Simulation summary

Ta3Sc2Zn (space group P4/mmm)
functional: r2SCAN
V/N: 18.7 Å³ per atom